Simulation summary

Formula, Space group, Method, Remark, ΔH_mix relative to Pt5Au4 (I4/mmm) and Rh5Au4 (I4/mmm) [meV per atom]
Pt2Rh3Au4, Fmm2, SCAN, doubtful: it includes the strain energy of another functional's geometry, 2.839